[r2SCAN meta-GGA] AlCrO3 in R3c: magnetic moment = 0.60 μ_B/atom
[G₀W₀@r2SCAN] ScAlO3 perovskite in Pnma, gap: G0W0, wavelength: 193, thickness: 500: computed G0W0 band gap used for the scissor correction of the spectrum = 7.66 eV
[r2SCAN meta-GGA] cubic Cu4 In1 Li1 in F-43m: density ρ = 7.50 g/cm3, signed distance to the hull of all other phases (positive above) = 24 meV atom⁻¹, energy of cohesion = 3.36 eV/atom, D(EF) = 0.39 per eV per atom
[r2SCAN meta-GGA] tetragonal C8 Pt2 Ti9 in I4/mmm: density ρ = 7.24 g/cm3, signed distance to the hull of all other phases (positive above) = 28 meV atom⁻¹, energy of cohesion = 6.98 eV/atom, D(EF) = 0.21 per eV per atom